{"compound": "Au₂LaSi₂", "space_group": "I4/mmm", "system": "(0 0 1) surface, outermost layer half a layer of Au, subsurface Si", "method": "DFT (r2SCAN)", "direction-averaged surface stress (tensile positive) [N/m]": -0.1}
{"compound": "4H-SiC", "space_group": "P63mc", "system": "C on Si's site next to a vacancy of Si", "method": "DFT (r2SCAN)", "remark": "C_Si–v_Si can rearrange into a lower defect", "acceptor level (0/−1) above Ev [eV]": 1.02, "double acceptor level (−1/−2) above Ev [eV]": 2.00, "triple acceptor level (−2/−3) above Ev [eV]": 2.40}